Simulation summary

Task: estimate the r²SCAN result for Ti3Nb3Pb2 (space group R32).
Answer: cell volume per atom 19 Å3/atom